Task: estimate the r²SCAN result for the C11b MoSi$_2$ (314) twin boundary.
Answer: minimum Mo-Mo distance 3.10 Å, nearest-neighbor Mo-Si distance (shortest) 2.42 Å and minimum Si-Si distance 2.24 Å

Task: estimate the r²SCAN result for the Σ5 (430)/(100)[001] asymmetric tilt grain boundary in bcc Mo.
Answer: minimum Mo-Mo distance 2.46 Å

Task: estimate the r²SCAN result for the (40$\bar{4}$3) twin boundary of MoP with the WC structure.
Answer: minimum Mo-Mo distance 2.88 Å, nearest-neighbor Mo-P distance (shortest) 2.36 Å and minimum P-P distance 2.19 Å